## potassium lanthanum plutonium oxide K2LaPuO6 (No. 225)
r2SCAN+U results
mean Bader charge (K): 0.87 e
mean Bader charge (La): 2.17 e
mean Bader charge (Pu): 2.77 e
mean Bader charge (O): -1.11 e

## La2InGa4Al3 intermetallic (No. 115)
r2SCAN results
absorption of a small sphere in water (400 to 700 nm): 11 μm²/μm³
absorption of a small sphere in water (700 to 1350 nm): 3.7 μm²/μm³

## Nb6PtAg intermetallic (No. 200)
r2SCAN results
volume: 17.5 Å³ per atom

## sodium cerium vanadium oxide Na2CeVO4 (No. 10)
r2SCAN+U results
electron density of states mass: 18 m_e
effective density of conduction states at 300 K: 1.9e+21 per cm³
distance to the next conduction band of its spin: 0.03 eV
hole mass: 12 m_e
hole density of states mass: 9.6 m_e
effective density of valence states at 300 K: 7.4e+20 per cm³

## cerium ruthenium boride CeRu3B2 (No. 191), 99Ru Mössbauer resonance
r2SCAN results
isomer shift against Ru metal (Ru): -0.16 mm/s
quadrupole coupling (Ru): 0.57 mm/s
field gradient Vzz (Ru): 7.34 ×10²¹ V/m²
field gradient's asymmetry (Ru): 0.99

## Mg8Pd2Sn intermetallic (No. 44)
r2SCAN results
states at the Fermi level: 0.29 per eV per atom

## Y2Pd5Ga5 (Pmmm)
r2SCAN results
volume: 17.4 Å³ per atom

## V3OF11 (P1)
r2SCAN+U+rVV10 results
mean Bader charge (V): 2.46 e
mean Bader charge (O): -0.78 e
mean Bader charge (F): -0.60 e

## SrFeSn3 intermetallic (No. 107), 119Sn Mössbauer resonance
r2SCAN results
mean isomer shift against CaSnO3 or SnO2: 2.22 mm/s

## actinium magnesium hydride Ac2MgH8 (No. 44)
r2SCAN results
calculated least direct gap: 3.11 eV
calculated band gap with spin-orbit coupling: 2.50 eV

## Li3MnAmN3 (R-3)
r2SCAN shifted to the HSE06 gap results
calculated onset above band gap: 0.05 eV
onset of direct absorption at 10 per μm: 0.64 eV
direct absorption at 589 nm: 24 per μm
efficiency of an ideal solar cell 0.5 μm thick by direct absorption: 17.8 %

## barium thorium tungsten nitride BaThWN4 (No. 11)
r2SCAN shifted to the HSE06 gap results
refractive index at long wavelengths: 2.36
electronic permittivity: 5.59
refractive index at 589 nm: 2.48
birefringence at long wavelengths: 0.159
birefringence at 589 nm: 0.192
Abbe number: 16